{"compound": "amorphous 4:1:1 indium-gallium-zinc oxide", "system": "O atom (bonded to 2 In and 1 Ga; 3.28 Å from the defect) at an O vacancy (charge 0; the missing O was bonded to 2 In, 1 Ga and 1 Zn; nearest metals Zn at 1.7 Å, Ga at 1.7 Å, In at 2.4 Å, In at 2.4 Å and Ga at 3.3 Å)", "method": "LAK on r2SCAN geometries", "remark": "such values missed their lab check; a learned potential made the glass", "¹⁷O quadrupole coupling constant (C_Q) [MHz]": 5.32}
{"compound": "amorphous 1:4:1 indium-gallium-zinc oxide", "system": "O atom (bonded to 3 Ga; 2.37 Å from the defect) at an O vacancy holding two H (charge +2; as one H on metal and a hydroxyl; the missing O was bonded to 1 In, 1 Ga and 2 Zn; nearest metals Zn at 1.9 Å, Zn at 2.0 Å, Ga at 2.2 Å, In at 2.4 Å and Ga at 3.5 Å)", "method": "LAK on r2SCAN geometries", "remark": "such values missed their lab check; a learned potential made the glass; the structure isn't a minimum in HSE06", "¹⁷O quadrupole coupling constant (C_Q) [MHz]": 5.79}
{"compound": "the gas-phase abstraction SiCl(CH3)3 + CH3 → Si(CH3)3 + CH3Cl", "method": "CCSD(T)//ωB97X-D3(BJ)", "heat of reaction ΔH at 298 K [kJ mol⁻¹]": 145.6}
{"compound": "aqueous-phase scission of the titanium–oxygen bond in Ti(OH)3-OTi(OH)3 (a molecular model for TiO2) by the HF2⁻ ion", "system": "no further explicit waters, etchant at 1 mol/L, a path on which the metal first binds the new group", "method": "PBE0-D3(BJ)/SMD//B3LYP-D4", "remark": "this method missed its lab check; the change with temperature is unreliable; the metal has fewer neighbors than in many solids, so may react far more easily than its film; the metal may hold too few waters; with so few waters the barrier may be far off; ωB97M-V's barriers on metals are below measured ones; forms with a further bridge, which can be much lower, were left out", "log10 of the pseudo-first-order Eyring rate constant per bond in s⁻¹ at 80 °C and 1 mol/L etchant": 5.0}